{"formula": "an O vacancy with added 2 H near the interface of orthorhombic Hf0.5Zr0.5O2(100) on amorphous SiO2", "case": "1.9 Å into the amorphous SiO2 from interface 1", "xc": "HSE", "remark": "one site in one model; the passivant doesn't stay bonded at the defect", "net spin moment (charge state 0) [μB]": 0.00}
{"formula": "clean AlN(101̄0)", "case": "C atom (in C12H10Co2O6; bonded to O, C and 2 Co) of reacted dicobalt hexacarbonyl tert-butylacetylene (rearranged), θ = 0.59 nm⁻²", "xc": "r2SCAN ΔSCF on r2SCAN+rVV10 geometries", "remark": "not checked against measurements; other products may be lower; less sure, as electrons probably drifted into a level that the hole pulls down", "core-level C 1s binding-energy shift (relative to C bonded to O and Co in gaseous CCTBA, a mean over 6 such atoms) [eV]": -2.12, "final-state (screening) part of the C 1s shift (relative to C bonded to O and Co in gaseous CCTBA, a mean over 6 such atoms) [eV]": -2.00}
{"formula": "gaseous GeHF2", "case": "name: difluorogermyl radical", "xc": "binary-encounter-Bethe (BEB) theory on G0W0 levels//ωB97X-D3(BJ)", "remark": "not checked against measurements", "electron-impact ionization rate coefficient (Maxwellian electrons, kT = 2 eV) [m³/s]": 6.2e-17, "electron-impact ionization rate coefficient (Maxwellian electrons, kT = 3 eV) [m³/s]": 6.1e-16, "electron-impact ionization rate coefficient (Maxwellian electrons, kT = 5 eV) [m³/s]": 4.9e-15, "electron-impact ionization rate coefficient (Maxwellian electrons, kT = 10 eV) [m³/s]": 3.1e-14}
{"formula": "bare Pt(111)", "case": "surface Pt atom (bonded to 9 Pt, and to W of the adsorbate; 0.3 Å above the adsorbate-free surface's top heavy atom) beside the adsorbed product of the step WF6 → WF5* + F*, coverage 0.94 per nm²", "xc": "r2SCAN ΔSCF on r2SCAN+rVV10 geometries", "remark": "its lab check passed, but had no case like this; the program warned about the relaxation's electronic state; the product may have lower forms", "core-level Pt 4f7/2 binding energy (from the Fermi level, calibrated to one measured line) [eV]": 71.84, "core-level Pt 4f7/2 binding-energy shift (relative to the substrate's own line) [eV]": 0.78, "initial-state part of the Pt 4f7/2 shift (relative to the substrate's own line) [eV]": 0.22, "final-state (screening) part of the Pt 4f7/2 shift (relative to the substrate's own line) [eV]": 0.56}